Computed values

SevenNet-l3i5 (machine-learned potential) gives NiAs-type CrTe a formation energy from the elements of -0.1 eV/atom.
revPBE predicts that Ni4AgCuSn2 (R-3m) has a formation energy from the elements of 0.0 eV/atom.
PBE gives K2La2V3O10 (I4/mmm, #139) a formation energy from the elements of -2.7 eV/atom.
r2SCAN predicts that TaSbO5 (P2/m, #10) has a formation energy from the elements of -2.2 eV/atom.
SevenNet-l3i5 (machine-learned potential) gives AuNi3Sn4 (P2/m, #10) a formation energy from the elements of -0.2 eV/atom.
PBEsol predicts that TaTi2PdSi4 (Pmmm, #47) has a formation energy from the elements of -0.5 eV/atom.
PBEsol gives ZrSnSi8C10 (R3m, #160) a formation energy from the elements of 0.0 eV/atom.
PBEsol gives ZrVAl6 (P4/mmm, #123) a formation energy from the elements of -0.3 eV/atom.
LDA predicts that Sc2TaNbO8 (P2, #3) (remark: doubtful: it includes the strain energy of another functional's geometry) has a formation energy from the elements of -3.5 eV/atom.
optB86b-vdW predicts that HfNb2VO8 (Cmmm) (remark: doubtful: it includes the strain energy of another functional's geometry) has a formation energy from the elements of -2.9 eV/atom.
PW91 gives TaAlN2 (P-3m1) (remark: doubtful: it includes the strain energy of another functional's geometry) a formation energy from the elements of -1.2 eV/atom.
PBE predicts that Zn2InAl3O8 (Cm, #8) has a formation energy from the elements of -2.3 eV/atom.
MACE-MPA-0 (machine-learned potential) predicts that ZrTa2TiSi4 (Pmm2, #25) has a formation energy from the elements of -0.4 eV/atom.
WC predicts that Ga2PSb (P3m1) has a formation energy from the elements of -0.2 eV/atom.
PW91 gives Ta6AlSiC4 (P-6m2, #187) (remark: doubtful: it includes the strain energy of another functional's geometry) a formation energy from the elements of -0.6 eV/atom.
r2SCAN gives CSi3O8 (P3) a formation energy from the elements of -2.5 eV/atom.
PBE predicts that Os2Se3Te (P3m1, #156) (remark: doubtful: it includes the strain energy of another functional's geometry) has a formation energy from the elements of 0.2 eV/atom.
PET-OMat-S (machine-learned potential) gives In2NiAg (F-43m, #216) a formation energy from the elements of 0.2 eV/atom.
PBE+D3 gives CsBaSb4 (Pm, #6) (remark: doubtful: it includes the strain energy of another functional's geometry) a formation energy from the elements of -0.5 eV/atom.
PET-OMat-S (machine-learned potential) gives MnZn4Se5 (R3m, #160) a formation energy from the elements of -0.6 eV/atom.
PBE gives ZrNF (P-43m, #215) (remark: doubtful: it includes the strain energy of another functional's geometry) a formation energy from the elements of -2.4 eV/atom.
SevenNet-l3i5 (machine-learned potential) predicts that BaRuBi2 (I4/mmm, #139) has a formation energy from the elements of -0.3 eV/atom.
MACE-MPA-0 (machine-learned potential) gives CaOsS3 (I4/mcm, #140) a formation energy from the elements of -0.7 eV/atom.
WC predicts that HfMoN2 (P-6m2) has a formation energy from the elements of -1.3 eV/atom.
PBE gives Nd2TiAlO6 (P4/mmm) (remark: not the ground state) a formation energy from the elements of -3.2 eV/atom.
MS2 gives a 2D sheet of TaMoS2Se2 (remark: doubtful: it includes the strain energy of another functional's geometry) a formation energy from the elements of -0.9 eV/atom.
MACE-MPA-0+D3(BJ) (machine-learned potential) gives PbZnSeTe (R3m, #160) a formation energy from the elements of -0.3 eV/atom.
PBE gives Cs2ZrPAs (Immm, #71) a formation energy from the elements of -0.3 eV/atom.
r²SCAN+rVV10 gives AuH4CoO4 (P-1, #2) (remark: doubtful: it includes the strain energy of another functional's geometry) a formation energy from the elements of -0.9 eV/atom.
PET-OMat-S (machine-learned potential) predicts that Ru2FeTa (Fm-3m, #225) has a formation energy from the elements of -0.2 eV/atom.
PBE gives Zr7C3N4 (C2/m, #12) a formation energy from the elements of -1.4 eV/atom.
PBEsol predicts that CsInCl2 (Cmcm, #63) has a formation energy from the elements of -1.4 eV/atom.